monoclinic ordered Hf$_{0.5}$Zr$_{0.5}$Ga in Cc, no. 9, silicon substituting for gallium (next to 2 Ga, 3 Hf and 4 Zr), 1 out of 16 by BEEF-vdW (remark: doubtful: it includes the strain energy of another functional's geometry) → substitution energy -0.7 eV
Mg2ScTaO6 in R3, Ti substituting for Sc, 1 in 4 by PET-OMat-S+D3(BJ) (machine-learned potential) → substitution energy 1.3 eV
hexagonal La$_{2}$NiCuGe$_{2}$ in P$\bar{6}$m2, no. 187, lutetium substituting for lanthanum, 1 out of 8 by HSE06 → substitution energy 0.3 eV
orthorhombic CaLaCuSe$_{2}$Te in Cmcm, no. 63, lead substituting for copper, 1 out of 6 by LDA (remark: doubtful: it includes the strain energy of another functional's geometry) → substitution energy 2.3 eV
Ru2Cl5I in Amm2, Sn substituting for Ru, 1 in 8 by r²SCAN+rVV10 → substitution energy -0.9 eV
Sr2ScPt4Zn3 in C222, Al substituting for Zn (5-fold site), 1 in 9 by PET-MAD-S 1.6 (machine-learned potential) → substitution energy -0.8 eV
CuAu-ordered copper indium sulfide, phosphorus substituting for sulfur, 1 out of 16 by r2SCAN → substitution energy 1.3 eV
monoclinic Au$_{3}$InBi$_{2}$ in C2/m, no. 12, zinc substituting for indium, 1 out of 6 by HSE06 → substitution energy 0.4 eV
rhombohedral indium monoselenide, iridium substituting for indium (site 2 of 2), 1 out of 14 by LDA (remark: doubtful: it includes the strain energy of another functional's geometry) → substitution energy 3.1 eV
monoclinic Ca$_{3}$LaTi$_{4}$O$_{12}$ in Pm, no. 6, vanadium substituting for titanium (site 2 of 2), 1 out of 8 by PBEsol → substitution energy 1.9 eV
tetragonal Y$_{2}$PdAu$_{3}$Al$_{4}$ in P$\bar{4}$m2, no. 115, platinum substituting for palladium, 1 out of 4 by LDA (remark: doubtful: it includes the strain energy of another functional's geometry) → substitution energy -0.4 eV
W2MoTe6 in P-6m2, Nb substituting for Mo, 1 in 4 by vdW-DF-cx (remark: doubtful: it includes the strain energy of another functional's geometry) → substitution energy -0.6 eV
rhombohedral Te$_{2}$Se in R3m, no. 160, phosphorus substituting for selenium, 1 out of 16 by rVV10 → substitution energy 1.1 eV
CdPSe2S, Br substituting for Se in a sheet, 1 in 12 by HSE06 (remark: doubtful) → substitution energy 0.8 eV
Ta$_{6}$Co$_{7}$ μ phase, zinc substituting for cobalt (6-fold site), 1 out of 28 by r2SCAN → substitution energy -0.1 eV
monoclinic Sc$_{4}$GeAsTe$_{2}$ in P2/m, no. 10, antimony substituting for arsenic, 1 out of 4 by r2SCAN → substitution energy 1.2 eV
rhombohedral Sc$_{4}$PtCu$_{2}$Ga in R$\bar{3}$m, no. 166, tungsten substituting for scandium (14-fold site), 1 out of 16 by PBEsol → substitution energy 2.6 eV
monoclinic CaGa$_{4}$O$_{7}$ in C2/c, no. 15, indium substituting for gallium (site 2 of 2), 1 out of 8 by HSE06 (remark: doubtful: it includes the strain energy of another functional's geometry) → substitution energy 1.6 eV
tetragonal YNi$_{3}$Si$_{3}$ in I4/mmm, no. 139, gold substituting for nickel (5-fold site), 1 out of 12 by rMS-RPBEl (remark: doubtful: it includes the strain energy of another functional's geometry) → substitution energy 0.9 eV
monoclinic SnSi$_{11}$ in Pm, no. 6, arsenic substituting for silicon (site 6 of 11), 1 out of 22 by TPSS (remark: doubtful: it includes the strain energy of another functional's geometry) → substitution energy 0.4 eV
cubic Fr$_{2}$CuF$_{6}$ in Fm$\bar{3}$m, no. 225, zinc substituting for copper, 1 out of 4 by r²SCAN+rVV10 (remark: doubtful: the cells may differ in a second way, such as a distortion that only some of them made, so their differences needn't come from the stated change) → substitution energy -0.7 eV
rhombohedral VCo$_{2}$Si$_{3}$ in R3m, no. 160, platinum substituting for cobalt (next to 7 Si and 1 V), 1 out of 8 by MS1 (remark: doubtful: it includes the strain energy of another functional's geometry) → substitution energy -0.8 eV
wurtzite-stannite Cu$_{2}$CdSiS$_{4}$, selenium substituting for sulfur (site 1 of 3), 1 out of 16 by LDA (remark: doubtful: it includes the strain energy of another functional's geometry) → substitution energy 0.6 eV
tetragonal AgAl$_{3}$As$_{2}$Te$_{2}$ in P$\bar{4}$m2, no. 115, sulfur substituting for tellurium, 1 out of 8 by r2SCAN → substitution energy -0.9 eV